We ran LDA on K$_4$NaLiB$_2$P$_4$ (Cm, No. 8) and found that its effective mass of electrons is 0.88 m_e. When C12H8AgN5Se3 (C2) is calculated with r2SCAN+D3(BJ), the heat of formation is 0.2 eV atom⁻¹. When LaMnAl$_6$ (P4/mmm, No. 123) (alternating spin-up and spin-down (001) planes) is calculated with PBEsol+SOC, the calculated energy band gap is 0.0 eV. When C$_9$H$_9$NO$_2$ (P-1, No. 2) (+1.2% equibiaxial strain in (001)) is calculated with HSE06+D3, the calculated lowest direct band-gap energy E$_{dir}$ is 4.151 eV, the energy difference ΔE with respect to the unstrained lattice is -0.008 meV atom⁻¹ and the average in-plane stress (σ$_{xx}$ + σ$_{yy}$)/2 (tensile > 0) is 0.275 GPa. When SrCuAs (P4/nmm, No. 129) is calculated with SevenNet-0 (machine-learned potential), the heat of formation is -0.7 eV atom⁻¹. We ran HSE on GdCoPb$_5$ (P4/mmm, No. 123) (-1% equibiaxial strain in (001)) and found that its calculated energy band gap is 0.0 eV. When ZnGa$_2$SnO$_6$ (R3, No. 146) is calculated with GGA-PBEsol, the calculated energy band gap is 1.7 eV. We ran LDA on Mg3BN3 (P4/mmm) and found that its heat of formation is -1.1 eV atom⁻¹. When Ni$_3$Au (I4/mmm, No. 139) is calculated with r²SCAN (remark: doubtful), the heat of formation is 0.1 eV atom⁻¹. We ran HSE on La$_4$PTe$_3$ (Cmmm, No. 65) and found that its density of electronic states g(E) within roughly 0.2 eV on either side of the Fermi level is 0.420 states/eV per atom. We ran GGA-PBEsol on SrCaFeGeO$_6$ (P4/nmm, No. 129) and found that its density of electronic states g(E) within roughly 0.4 eV on either side of the Fermi level is 0.231 states/eV per atom and its total-energy difference E − E(ordered F-43m) is -30.44 meV atom⁻¹. When WMoIrCu (Pmm2, No. 25) ([010] axis strained uniaxially by +1%) is calculated with vdW-DF2, the density of electronic states g(E) within roughly 0.2 eV on either side of the Fermi level is 0.679 states/eV per atom and the average v$_F$ is 4.208 10⁵ m/s.